Simulation summary

| formula | symmetry | theory | atomic volume [A^3/atom] |
|---|---|---|---|
| Nb₄NiBi₂ | I4/mcm, tetragonal | revTPSS | 19.4 |
| Cu₂₃Ag₁₇ | P1, triclinic | r2SCAN meta-GGA | 14.0 |
| NdBiO₂Br₂ | P4mm, tetragonal | r2SCAN meta-GGA | 21.6 |
| Lu₃Th | P6₃/mmc, hexagonal | r2SCAN meta-GGA | 30.3 |